Computed values

| Crystal | Case | Theory | Entropy relative to the separated reactants at 298 K and 1 bar [J/(mol K)] | net charge of the first reactant fragment from Hirshfeld population analysis [e] |
|---|---|---|---|---|
| reactant complex of the gas-phase protolysis Hf(N(CH3)2)3Cp + N2H4 → Hf(N(CH3)2)3(NH2NH) + CpH | spin-zero state | ωB97X-D3(BJ) | -187.5 | -0.16 |